r²SCAN run on CsIn₃ (space group I-4m2), uniaxial strain ε = -1% along [001] finished: strain energy per atom = 0.642 meV atom⁻¹, uniaxial stress (tension positive) = -0.548 GPa
CHGNet 0.3.0 (machine-learned potential) run on Ba₂LaIrO₆ (space group C2/m), (001) plane strained biaxially by -0.5% finished: strain energy per atom = 0.192 meV atom⁻¹, avg. in-plane stress (+ = tension) = -0.384 GPa
MACE-MPA-0 (machine-learned potential) run on TaIrCo₄ (space group F-43m), (001) plane strained biaxially by +0.75% finished: strain energy per atom = 1.729 meV atom⁻¹, avg. in-plane stress (+ = tension) = 2.937 GPa
PET-OMat-S (machine-learned potential) run on Ti₂GaN MAX phase, uniaxial strain ε = +2.25% along [0001] finished: strain energy per atom = 4.521 meV atom⁻¹, uniaxial stress (tension positive) = 4.785 GPa
PET-OMat-S (machine-learned potential) run on ordered Sr₀.₂Ca₀.₈Ag (space group P4/mmm), (001) plane strained biaxially by -1% finished: strain energy per atom = 0.713 meV atom⁻¹, avg. in-plane stress (+ = tension) = -0.427 GPa
HSE06 run on Pt₂Al₃ (space group P-3m1), uniaxial strain ε = -2.4% along [0001] (remark: doubtful) finished: strain energy per atom = 8.439 meV atom⁻¹
PBEsol run on ZrCo₅ (space group F-43m), uniaxial strain ε = -2.4% along [111] finished: strain energy per atom = 5.481 meV atom⁻¹, uniaxial stress (tension positive) = -6.050 GPa
SevenNet-l3i5 (machine-learned potential) run on perovskite-type Mn₄C, uniaxial strain ε = +2.4% along [001] finished: strain energy per atom = 5.698 meV atom⁻¹, uniaxial stress (tension positive) = 6.668 GPa
PBEsol run on Zn₂LaBiO₆ (space group R-3), [11-20], [1-100] shear strain component = +5.4% finished: strain energy per atom = 7.286 meV atom⁻¹, shearing stress = 3.039 GPa
r²SCAN run on anhydrous phase B (Mg₁₄Si₅O₂₄), (001) plane strained biaxially by -1% finished: strain energy per atom = 2.178 meV atom⁻¹, avg. in-plane stress (+ = tension) = -3.634 GPa
r²SCAN run on TlC4O2F2 (space group P-1), +0.75% uniaxial strain along [010] finished: strain energy per atom = -0.040 meV atom⁻¹, uniaxial stress (tension positive) = 0.148 GPa
r2SCAN+D3(BJ) run on CH₃F₂NOS (space group P-1), (100) plane strained biaxially by +1% finished: strain energy per atom = 0.124 meV atom⁻¹, avg. in-plane stress (+ = tension) = 0.181 GPa
r²SCAN run on foordite (SnNb₂O₆), (001) plane strained biaxially by +3% (remark: doubtful) finished: strain energy per atom = 14.96 meV atom⁻¹
PBEsol run on Ti₂MnIr₂PdAl₂ (space group P-4m2), (001) plane strained biaxially by +0.8% (remark: doubtful) finished: strain energy per atom = 1.098 meV atom⁻¹
PET-OMAD-S (machine-learned potential) run on Ti₃Ga₄ (space group Immm), under uniaxial strain of +2% in the [100] direction, other dimensions fixed finished: strain energy per atom = 2.804 meV atom⁻¹, uniaxial stress (tension positive) = 2.853 GPa
SevenNet-l3i5 (machine-learned potential) run on rhombohedral LaCuO₃, under uniaxial strain of -3% in the [0001] direction, other dimensions fixed finished: strain energy per atom = 8.404 meV atom⁻¹, uniaxial stress (tension positive) = -7.837 GPa
r²SCAN run on CaWO4 (space group I41/a), -3% uniaxial strain along [001] finished: strain energy per atom = 4.853 meV atom⁻¹, uniaxial stress (tension positive) = -3.769 GPa
r²SCAN run on SnS (space group P2₁/m), (010) plane strained biaxially by +3% finished: strain energy per atom = 4.625 meV atom⁻¹, avg. in-plane stress (+ = tension) = 0.928 GPa
r²SCAN run on PdSnTeSe₃ (space group P2₁), uniaxial strain ε = +2% along [010] finished: strain energy per atom = 2.058 meV atom⁻¹, uniaxial stress (tension positive) = 1.138 GPa
PET-OMat-S (machine-learned potential) run on TaNiGa (space group P-62m), +2% biaxial strain parallel to (0001), zero out-of-plane strain finished: strain energy per atom = 12.98 meV atom⁻¹, avg. in-plane stress (+ = tension) = 6.817 GPa
PBEsol run on palmierite-type Sr₃V₂O₈, uniaxial strain ε = +1.5% along [1-100] finished: strain energy per atom = 0.803 meV atom⁻¹, uniaxial stress (tension positive) = 1.318 GPa
PET-OMat-S (machine-learned potential) run on ordered Zr₀.₅Ti₀.₅O₂ (space group P-42₁m), uniaxial strain ε = -1% along [001] finished: strain energy per atom = 1.371 meV atom⁻¹, uniaxial stress (tension positive) = -3.659 GPa
PET-MAD-S 1.6+D3(BJ) (machine-learned potential) run on Rb2Al2BiAsH2 (space group Pm), -2.4% uniaxial strain along [010] finished: strain energy per atom = 2.767 meV atom⁻¹, uniaxial stress (tension positive) = -1.438 GPa
r²SCAN run on Ta₄Os₂NiPdSn₄ (space group I-4), (001) plane strained biaxially by +3% finished: strain energy per atom = 28.89 meV atom⁻¹, avg. in-plane stress (+ = tension) = 7.705 GPa
PET-OMat-S (machine-learned potential) run on RuIrNi₂Al₄ (space group Pmm2), (001) plane strained biaxially by +2.25% finished: strain energy per atom = 13.02 meV atom⁻¹, avg. in-plane stress (+ = tension) = 6.816 GPa
PET-MAD-S 1.6 (machine-learned potential) run on WCrNi (space group Imma), -2% biaxial strain in the (010) plane finished: strain energy per atom = 11.15 meV atom⁻¹, avg. in-plane stress (+ = tension) = -7.299 GPa
PET-OMAD-S (machine-learned potential) run on HfGeSi₂O₈ (space group P3), (0001) plane strained biaxially by +0.8% finished: strain energy per atom = 0.312 meV atom⁻¹, avg. in-plane stress (+ = tension) = 0.334 GPa
non-SCC DFTB (tight binding) run on SiO₂ (space group P6₃22), under uniaxial strain of -2.4% in the [0001] direction, other dimensions fixed finished: strain energy per atom = 6.563 meV atom⁻¹, uniaxial stress (tension positive) = -5.936 GPa
r²SCAN run on Ga₂Al₂B₃As₇ (space group R3m), +3% biaxial strain parallel to (0001), zero out-of-plane strain finished: strain energy per atom = 21.08 meV atom⁻¹, avg. in-plane stress (+ = tension) = 5.598 GPa
PET-OMat-S (machine-learned potential) run on Fe₃Co₂ (space group P-3m1), (0001) plane strained biaxially by -4.5% finished: strain energy per atom = 46.69 meV atom⁻¹, avg. in-plane stress (+ = tension) = -13.04 GPa
SevenNet-0 (machine-learned potential) run on TaNbSi3C5 (space group P3m1), +2% uniaxial strain along [1-100] finished: strain energy per atom = 3.151 meV atom⁻¹, uniaxial stress (tension positive) = 4.324 GPa
r2SCAN+rVV10 run on SiBi₄Te₇ (space group P-3m1), +1.5% biaxial strain parallel to (0001), zero out-of-plane strain finished: strain energy per atom = 4.107 meV atom⁻¹, avg. in-plane stress (+ = tension) = 1.299 GPa